Simulation summary

[DFT-r2SCAN] Sb9Se4S2 in P-1: calculated density = 5.630 g/cc, average nearest-neighbor distance ⟨d_NN⟩ = 2.683 Å, a-axis length = 7.091 Å, lattice parameter b = 7.284 Å, c-axis lattice parameter = 9.924 Å, d_avg (Sb site to first-shell neighbours) = 2.844 Å
[r²SCAN+D3(BJ)] LuSe5 in Cmcm: calculated density = 5.896 g/cc, average nearest-neighbor distance ⟨d_NN⟩ = 2.608 Å, a-axis length = 3.859 Å, lattice parameter b = 14.88 Å, c-axis lattice parameter = 11.18 Å, average distance from the Lu site to its 8 nearest neighbors = 2.848 Å
[DFT-r2SCAN] HfSe (hafnium selenide) in Cmcm: calculated density = 11.19 g/cc, average nearest-neighbor distance ⟨d_NN⟩ = 2.722 Å, a-axis length = 3.443 Å, lattice parameter b = 5.975 Å, c-axis lattice parameter = 7.429 Å, average distance from the Hf site to its 8 nearest neighbors = 2.902 Å
[DFT-PBEsol] Ir-Co-Ag-Al compound IrCo2AgAl4 in C2/m, C2/m ordering: calculated density = 8.433 g/cc, average nearest-neighbor distance ⟨d_NN⟩ = 2.520 Å, a-axis length = 7.344 Å, lattice parameter b = 12.39 Å, c-axis lattice parameter = 7.328 Å, conventional unit-cell parameter β = 111.3 °
[DFT-r2SCAN] GaSc2N3 (gallium scandium nitride) in Imm2: calculated density = 4.137 g/cc, average nearest-neighbor distance ⟨d_NN⟩ = 2.019 Å, a-axis length = 3.361 Å, lattice parameter b = 10.13 Å, c-axis lattice parameter = 4.756 Å, average distance from the Sc site to its 4 nearest neighbors = 2.098 Å
[DFT-PBEsol] Co-Pt-Cu compound Co4PtCu in Pmm2: calculated density = 11.93 g/cc, average nearest-neighbor distance ⟨d_NN⟩ = 2.421 Å, a-axis length = 2.579 Å, lattice parameter b = 3.472 Å, c-axis lattice parameter = 7.683 Å, average distance from the Cu site to its 12 nearest neighbors = 2.574 Å
[DFT-r2SCAN] Nb-Ru-Fe-In compound NbRuFeIn in F-43m, +3% biaxial strain parallel to (001): calculated density = 9.656 g/cc, average nearest-neighbor distance ⟨d_NN⟩ = 2.732 Å, shortest In–X distance (X in the first shell) = 2.732 Å, longest center-to-vertex distance in the In coordination polyhedron = 2.732 Å, out-of-plane strain normal to (001) = -2.291 %
[DFT-r2SCAN] Ti4FeC2N3 in R3m: calculated density = 5.534 g/cc, average nearest-neighbor distance ⟨d_NN⟩ = 2.092 Å, a-axis length = 3.024 Å, c-axis lattice parameter = 35.61 Å, average distance from the Fe site to its 6 nearest neighbors = 2.031 Å
[DFT-r2SCAN] Hf4AlC3 in P63/mmc: calculated density = 11.12 g/cc, average nearest-neighbor distance ⟨d_NN⟩ = 2.347 Å, a-axis length = 3.281 Å, c-axis lattice parameter = 24.89 Å, average distance from the Al site to its 12 nearest neighbors = 3.143 Å
[DFT-r2SCAN] MnZr3O (manganese zirconium oxide) in Cmcm: calculated density = 7.088 g/cc, average nearest-neighbor distance ⟨d_NN⟩ = 2.375 Å, a-axis length = 3.295 Å, lattice parameter b = 11.24 Å, c-axis lattice parameter = 8.721 Å, average distance from the Mn site to its 11 nearest neighbors = 2.908 Å
[r²SCAN+rVV10] Ge8H26Al2N4 in P-1: calculated density = 2.416 g/cc, average nearest-neighbor distance ⟨d_NN⟩ = 1.566 Å, a-axis length = 7.187 Å, lattice parameter b = 7.355 Å, c-axis lattice parameter = 9.894 Å, average distance from the Ge site to its 3 nearest neighbors = 1.527 Å
[DFT-r2SCAN] Sc4SeTe2 in R-3m: calculated density = 4.960 g/cc, average nearest-neighbor distance ⟨d_NN⟩ = 2.849 Å, a-axis length = 3.896 Å, c-axis lattice parameter = 39.28 Å, average distance from the Te site to its 6 nearest neighbors = 2.944 Å
[HSE06+D3] B2F3I3 in P-6, pressure: 1 GPa: calculated density = 3.528 g/cc, average nearest-neighbor distance ⟨d_NN⟩ = 1.710 Å, d_avg (F site to first-shell neighbours) = 1.314 Å
[DFT-r2SCAN] Ta-Ni compound TaNi in Pnma: calculated density = 13.88 g/cc, average nearest-neighbor distance ⟨d_NN⟩ = 2.530 Å, a-axis length = 5.754 Å, lattice parameter b = 3.945 Å, c-axis lattice parameter = 5.051 Å, average distance from the Ni site to its 11 nearest neighbors = 2.662 Å
[DFT-r2SCAN] Cd3Hg5S4Se4 in P3m1: calculated density = 6.732 g/cc, average nearest-neighbor distance ⟨d_NN⟩ = 2.591 Å, a-axis length = 4.269 Å, c-axis lattice parameter = 27.89 Å, average distance from the Hg site to its 4 nearest neighbors = 2.620 Å
[rev-vdW-DF2] SbAs7O12 in P1: calculated density = 4.574 g/cc, average nearest-neighbor distance ⟨d_NN⟩ = 1.836 Å, a-axis length = 5.446 Å, lattice parameter b = 6.879 Å, c-axis lattice parameter = 8.124 Å, average distance from the Sb site to its 3 nearest neighbors = 2.012 Å
[r²SCAN+D3(BJ)] Te2Se in P6_3mc, relaxed from Cmc2_1: calculated density = 6.101 g/cc, average nearest-neighbor distance ⟨d_NN⟩ = 2.901 Å, a-axis length = 4.072 Å, c-axis lattice parameter = 12.67 Å, shortest interatomic distance involving Te = 2.848 Å
[DFT-r2SCAN] Pd-In compound Pd2In3 in P6_3/mmc: calculated density = 8.661 g/cc, average nearest-neighbor distance ⟨d_NN⟩ = 2.728 Å, a-axis length = 4.396 Å, c-axis lattice parameter = 12.77 Å, d_avg (In site to first-shell neighbours) = 3.010 Å
[DFT-PBEsol] CsTlZn2P2 (cesium thallium zinc phosphide) in P-3m1: calculated density = 5.878 g/cc, average nearest-neighbor distance ⟨d_NN⟩ = 2.720 Å, a-axis length = 4.041 Å, c-axis lattice parameter = 10.59 Å, average distance from the Cs site to its 18 nearest neighbors = 3.819 Å
[DFT-r2SCAN] KLiSeO4 in Imm2, Imm2 order: calculated density = 2.183 g/cc, average nearest-neighbor distance ⟨d_NN⟩ = 1.818 Å, a-axis length = 5.295 Å, lattice parameter b = 5.730 Å, c-axis lattice parameter = 28.44 Å
[DFT-PBEsol] Ag-Pt-Ni compound Ag5Pt4Ni in Pmmm: calculated density = 14.94 g/cc, average nearest-neighbor distance ⟨d_NN⟩ = 2.684 Å, a-axis length = 2.745 Å, lattice parameter b = 4.092 Å, c-axis lattice parameter = 13.64 Å, average distance from the Ag site to its 12 nearest neighbors = 2.789 Å
[DFT-r2SCAN] 4H-zinc selenide, input structure: variant 2 in space group P63mc: calculated density = 5.270 g/cc, average nearest-neighbor distance ⟨d_NN⟩ = 2.453 Å, a-axis length = 4.003 Å, c-axis lattice parameter = 13.11 Å, shortest interatomic distance involving Zn = 2.452 Å [experiment: ZnSe (F-43m): density 5.27 g/cm³ (300 K)]
[DFT-HSE06] Zn2CrO4 (zinc chromium oxide) in C2/c: calculated density = 4.067 g/cc, average nearest-neighbor distance ⟨d_NN⟩ = 1.819 Å, a-axis length = 8.607 Å, lattice parameter b = 9.147 Å, c-axis lattice parameter = 5.253 Å, conventional unit-cell parameter β = 103.0 °
[DFT-PBEsol] ZnN2O6 in Pa-3, -1.6% axial strain in the [110] direction: calculated density = 3.002 g/cc, average nearest-neighbor distance ⟨d_NN⟩ = 1.352 Å, shortest O–X distance (X in the first shell) = 1.257 Å, longest center-to-vertex distance in the O coordination polyhedron = 1.260 Å, avg. transverse strain ε_T = 0.575 %